Simulation summary

## TiV$_2$NiSi$_2$ in No. 166
rev-vdW-DF2 results
remark: doubtful: the average over energy may be far from the value at the Fermi level itself, and can even change the other way
mean density of states in a window of roughly ±0.2 eV centred on E$_F$: 1.087 states/eV per atom

## As3KZn4 in P4/mmm, #123
PBEsol results
atomic volume: 21.1 Å3/atom

## Pb2MnWO6 in P21/c
PBEsol results
remark: not the ground state
density ρ: 9.630 g cm⁻³
⟨d$_{NN}$⟩: 2.070 Å
a-axis length: 5.702 Å
b lattice parameter: 5.666 Å
cell length c: 9.812 Å
conventional unit-cell parameter β: 125.4 °

## Be$_3$ZnTe$_3$S in No. 44, 42% unlike-species pairs, Cm ordering
HSE06 results
atomic volume: 21.7 Å3/atom

## Si$_3$H$_{10}$Cl$_2$N$_2$O$_4$ in No. 2
HSE06+D3(BJ) results
remark: doubtful: the cell isn't fully relaxed
calculated E$_{gap}$: 6.29 eV

## KRb2Ag3BiSb in R3m, No. 160
r²SCAN results
formation energy from the elements: -0.36 eV atom⁻¹

## Li8WSe3O16 in P2
r²SCAN results
conduction-band effective mass: 1.14 m₀

## IrCoAl$_2$ in No. 123, biaxially strained by +1% in the (001) plane
PET-OMat-S (machine-learned potential) results
atomic volume: 12.8 Å3/atom

## SnAs2O7 in P63/m
HSE06+BSE results
binding energy of the first direct exciton: 0.680 eV
refractive index at λ = 589 nm from the Bethe–Salpeter equation: 1.802

## CeNF in No. 166
HSE06 results
remark: doubtful
conduction-band effective mass: 4.65 m₀

## Ca$_3$ScNSb$_2$ in No. 71
revTPSS results
mean density of states in a window of roughly ±0.2 eV centred on E$_F$: 0.025 states/eV per atom

## Y$_3$SiN in No. 221
PBEsol results
density ρ: 5.125 g cm⁻³
⟨d$_{NN}$⟩: 2.514 Å
a-axis length: 4.643 Å
average distance from the Si site to its 12 nearest neighbors: 3.283 Å

## Mg2SnS2Te in P3m1
HSE03 results
calculated minimum vertical band gap: 1.854 eV

## CoHfF$_6$ in No. 148
PET-OMat-S (machine-learned potential) results
elastic tensor component C$_{44}$: 49.09 GPa
polycrystalline Poisson's ratio ν (Hill average): 0.160
longitudinal wave velocity of the polycrystalline aggregate: 4.098 km/s
S-wave velocity of the polycrystalline material: 2.606 km/s
Debye temperature (elastic): 335.0 K

## TiIn in P4/mmm
PBEsol+DMFT results
largest persistent d-electron local moment in the paramagnet: 0.385 μB
maximum equal-time d-shell moment: 1.709 μB
quasiparticle mass enhancement: 1.334

## MgY$_2$GaO in No. 123
MACE-MPA-0 (machine-learned potential) results
minimum optical phonon frequency ω$_{min}$ at the Γ point (imaginary modes negative): 104.3 cm⁻¹

## K$_2$MgCoH$_6$ in No. 164, pressurized to 10 GPa
PBEsol results
mean density of states in a window of roughly ±0.2 eV centred on E$_F$: 0.278 states/eV per atom

## Mg$_3$Ni$_2$PdGa$_3$ in No. 174, ε_[11$\bar{2}$0] = +1%, uniaxial
r²SCAN results
avg. transverse strain ε$_T$: -0.350 %

## MgLi4P2 in P42/mnm
HSE06 results
calculated minimum vertical band gap: 0.786 eV

## Hf$_3$Si$_3$N$_8$ in No. 5
PET-MAD-S 1.6+D3(BJ) (machine-learned potential) results
formation energy from the elements: -1.46 eV atom⁻¹

## SrNiCoSn$_2$ in No. 129, biaxially strained by -1% in the (001) plane
r²SCAN results
atomic volume: 20.5 Å3/atom

## C$_8$H$_4$As$_2$ in No. 14, pressurized to 3 GPa
r2SCAN+D3(BJ) results
atomic volume: 12.1 Å3/atom

## SrClI in No. 12
LDA results
remark: doubtful
hole effective mass (harmonic mean over directions): 1.486 m₀

## molybdenum trisulfide (MoS$_3$) in No. 173
PBEsol results
atomic volume: 20.0 Å3/atom

## LaPb$_2$BiO$_6$ in No. 148
PBE0@PBE results
calculated minimum vertical band gap: 3.625 eV

## CoPd$_5$ in No. 155, biaxially strained by -1% in the (0001) plane
PBEsol results
strain perpendicular to the (0001) plane: 0.866 %

## post-aragonite CaCO3 in Pmmn
rSCAN results
remark: doubtful
hole effective mass (harmonic mean over directions): 1.409 m₀

## TaCo in No. 123, at the lattice parameters of TaPd
r²SCAN results
net spin moment: 0.65 μB per atom

## MnIn$_{12}$ in No. 204, pressurized to 1 GPa
r²SCAN results
reflectivity R(λ = 589 nm): 85.18 %
refractive index at 589 nm: 1.566
extinction coefficient at 589 nm: 5.973
refractive index at 193 nm: 0.216
extinction coefficient at 193 nm: 1.895

## CaScSb$_2$ in No. 139, biaxially strained by +3.6% in the (001) plane
rMS-RPBEl results
mean density of states in a window of roughly ±0.2 eV centred on E$_F$: 0.670 states/eV per atom

## IrAlO4 in I41md, at 10 GPa
MS-B86bl results
mean density of states in a window of roughly ±0.4 eV centred on E$_F$: 0.291 states/eV per atom

## In$_4$PAsSb$_2$ in No. 121
PET-OMat-S (machine-learned potential) results
shear modulus (VRH average): 22.29 GPa
Young's modulus (Voigt–Reuss–Hill average): 57.16 GPa
maximum phonon frequency at Γ (simulation cell): 265.0 cm⁻¹
configurational energy (P$\bar{4}$m2 ordering taken as zero): -4.143 meV/atom
polycrystalline Poisson's ratio ν (Hill average): 0.282
estimated Vickers hardness (empirical correlation): 3.366 GPa